Computed values

NiPd7B4 (Cm, monoclinic), -2.4% [001] uniaxial strain, lateral dimensions fixed | SOGGA | theoretical band gap 0.00 eV
VAl4 (Im-3m, cubic) | LDA | volume 19.0 Å³ per atom
KNbS2 (P-6m2, hexagonal) | MVS | hole mass (harmonic mean over directions) 0.518 m_e
Fe5Co2Ni (P4/mmm, tetragonal) | MEAM (force field) | volume 11.6 Å³ per atom